DFT results

compound  symmetry  system  theory  remark  result
NaAuTe  P6$_3$/mmc, hexagonal  -  r²SCAN  -  elastic tensor component C$_{44}$ 5.76 GPa; VRH Poisson's ratio 0.340; longitudinal sound speed in the polycrystalline material 2.703 km/s; S-wave velocity of the polycrystalline material 1.330 km/s; Θ$_D$ (elastic) 148.8 K
SrNi$_2$O$_6$  P-31m, trigonal  in the SrPt$_2$O$_6$ lattice  r²SCAN  -  density of states within about 0.2 eV of the Fermi energy 0.949 states/eV per atom; spin polarization near the Fermi level -99.99 %; elastic tensor component C$_{11}$ 49.46 GPa; elastic tensor component C$_{12}$ 64.42 GPa; elastic tensor component C$_{13}$ 34.85 GPa; elastic tensor component C$_{33}$ 55.52 GPa
Ca2CdO3  Immm  on the lattice of Ca2MgO3  HSE  -  theoretical electronic band gap 4.08 eV
Zn$_3$SbI$_3$  Pm, monoclinic  -  SG4  without LO-TO splitting  maximum zone-center phonon frequency (no LO-TO splitting) 246 cm-1
Cs2CdZnF6  Fm-3m  -  optB88-vdW  doubtful: the differences between the cells may be largely numerical noise or rounding  G$_{VRH}$ 32.53 GPa; modulus of elasticity (Hill average) 83.87 GPa; elastic tensor component C$_{11}$ 108.5 GPa; elastic tensor component C$_{12}$ 45.26 GPa; elastic tensor component C$_{44}$ 33.14 GPa
MoCo$_4$Pt  F-43m, cubic  -  GGA-PBEsol  -  volume 11.6 Å³/atom
TiCrB$_4$  P6/mmm, hexagonal  in the MnCrB$_4$ lattice  HSE  -  theoretical electronic band gap 0.00 eV
Pt$_5$CuP  P4/mmm, tetragonal  under uniaxial strain of -1.2% in the [100] direction  DFT-LDA  -  density of states within about 0.2 eV of the Fermi energy 0.749 states/eV per atom; strain energy per atom 1.036 meV/atom; axial stress under uniaxial loading (tensile positive) -1.833 GPa
Cs$_2$ZnSi  Cmcm, orthorhombic  biaxially strained by -2% in the (001) plane  HSE  -  CBM effective mass 0.48 m₀
Ir$_5$Pt  P4/mmm, tetragonal  -  r²SCAN+rVV10  -  density of states within about 0.2 eV of the Fermi energy 0.975 states/eV per atom
ScAgS$_2$  P3m1, trigonal  -  MACE-MPA-0 (machine-learned potential)  -  elastic tensor component C$_{44}$ 13.69 GPa; VRH Poisson's ratio 0.361; longitudinal sound speed in the polycrystalline material 4.769 km/s; S-wave velocity of the polycrystalline material 2.225 km/s; Θ$_D$ (elastic) 269.2 K
FeIr$_9$Cu$_2$  P4/mmm, tetragonal  -  r²SCAN  doubtful: it includes the strain energy of another functional's geometry  formation energy from the elements 0.12 eV per atom